Simulation summary

a-HfO2 with a surface OH coverage of 6.7 per nm², reaction Hf(NMe2)4 → HfC8H24N4(H)* (in which the surface's O-H bond parts, with what it took from the surface in brackets; Hf(NMe2)4 = tetrakis(dimethylamido)hafnium) at a full inhibitor layer of 1-hexyne (bound by BuCCH + OH* → C6H9* + H2O; 5.0 per nm²), less one molecule per cell,, lateral cell area: 1.19 nm²; optB88-vdW//r²SCAN+rVV10 (remark: not checked against measurements; one patch of a glass that a learned potential made); reaction energy to the adsorbed products, relative to the separated reactants: -1.09 eV